Calculated properties

formula & space group & case & theory & result \\
\hline
ZrTiMo₂S₈ & P6̄m2 & - & rev-vdW-DF2 & volume 19.1 Å³/atom \\
UCuAs₂ & P4/nmm & - & PET-OMat-S (machine-learned potential) & volume 18.8 Å³/atom \\
SnGe₁₂Si & R3m & external pressure of 8 GPa & r2SCAN & volume 21.4 Å³/atom \\
SiGeS₄ & P222₁ & - & HSE06 & configurational energy (I4̄ ordering taken as zero) 3.059 meV atom⁻¹ \\